DFT results

splitting of CHCHCCH* into co-products CHCHC* and CH* on the (111) face of rhodium was studied in harmonic transition-state theory on rev-vdW-DF2 (remark: this method missed its lab check on barriers), where its 200 °C forward rate constant, log10(k/s⁻¹) equals 0.6, its 300 °C forward rate constant, log10(k/s⁻¹) equals 2.8, its 400 °C forward rate constant, log10(k/s⁻¹) equals 4.4 and its 300 °C reverse rate constant per site at unit coverages, log10(k/s⁻¹) equals 1.3.
the dissociation of adsorbed AlCl3 into adsorbed AlCl2 and Cl on Ru(0001) was studied in harmonic transition-state theory on RPBE//rev-vdW-DF2 (remark: it probably has a faster way to split; no saddle, as the path falls straight to the products), where its 200 °C forward rate constant, log10(k/s⁻¹) equals 12.4, its 300 °C forward rate constant, log10(k/s⁻¹) equals 12.4, its 400 °C forward rate constant, log10(k/s⁻¹) equals 12.4, its 300 °C reverse rate constant per site at unit coverages, log10(k/s⁻¹) equals 9.9 and its log10 γ at 300 °C, γ = reaction probability per gas-surface collision equals 0.0.
the reaction CHCCHCHCC* + O* → CCCHCHCC* + OH* on Mo(111) was studied in harmonic transition-state theory on RPBE//rev-vdW-DF2, where its log10 of the site-normalized forward rate constant in s⁻¹ at unit coverages, 200 °C equals 1.8, its log10 of the site-normalized forward rate constant in s⁻¹ at unit coverages, 300 °C equals 3.7, its log10 of the site-normalized forward rate constant in s⁻¹ at unit coverages, 400 °C equals 5.1 and its 300 °C reverse rate constant per site at unit coverages, log10(k/s⁻¹) equals 4.6.
Within harmonic transition-state theory on RPBE//rev-vdW-DF2, the dissociation of adsorbed CH3NH into adsorbed CH2NH and H on Ir(111) is found to have a 200 °C forward rate constant, log10(k/s⁻¹) of 6.3, a 300 °C forward rate constant, log10(k/s⁻¹) of 7.4, a 400 °C forward rate constant, log10(k/s⁻¹) of 8.2 and a 300 °C reverse rate constant per site at unit coverages, log10(k/s⁻¹) of 5.7.